otherwise H-terminated Si(001)-(2×1), reaction SnH3* → SnH* + H2(g) (elimination from an adsorbed fragment; the group's H leaves with one of its own H atoms) at the two atoms of one dimer (Ge-SnH3 and Ge-H), 2.36 nm² cell; r2SCAN+rVV10 (remark: not checked against measurements; a higher saddle may lie on the way; the surface rearranged as it relaxed); activation barrier: 1.34 eV; reverse barrier (from the adsorbed products): 0.75 eV
Si(100)-(2×1), with one H on each dimer atom, reaction Si-H* + HfCl4 → Si-Cl* + HfHCl3 (ligand's swap with surface hydrogen), 1.18 nm² cell; RPBE//r2SCAN+rVV10 (remark: not checked against measurements); activation barrier (from the adsorbed state): 1.17 eV; transition-state energy (relative to the separated reactants): 1.58 eV; reverse barrier (from the adsorbed products): 0.12 eV; overall barrier (largest rise from any state to a later one, desorption included): 1.58 eV
a-SiO2 (4.1 OH/nm²), reaction O-H* + Hf(NO3)4 → O-Hf(NO3)3* + HNO3, 1.45 nm² cell; r2SCAN+rVV10 (remark: this method missed its lab check on barriers; one patch of a glass that a learned potential made; the slab has a lower form); activation barrier (from the adsorbed state): 1.09 eV; transition-state energy (relative to the separated reactants): -0.49 eV
β-Si3N4(0001) with 6.0 OH/nm² and 6.0 NH/nm², reaction N-H* + Ru(EtCp)(NC4H4) → N-Ru(EtCp)* + pyrrole (Ru(EtCp)(NC4H4) = (ethylcyclopentadienyl)(pyrrolyl)ruthenium), 1.50 nm² cell; optB88-vdW//r2SCAN+rVV10 (remark: r2SCAN+rVV10 missed its lab check on barriers; a higher saddle may lie on the way; other bonds change too; the saddle may be that of another motion; the slab has a lower form); activation barrier (from the adsorbed state): 1.35 eV; transition-state energy (relative to the separated reactants): 0.14 eV